Al0.5Ga0.5Sb/In0.3125Al0.6875As0.5Sb0.5 on InAs(001) by HSE06 with spin–orbit coupling -> CBO (second layer − the first layer) -0.196 eV, VBO (first layer − the second layer) 0.335 eV, calculated band gap of the first layer 1.18 eV, calculated band gap of the second layer 1.32 eV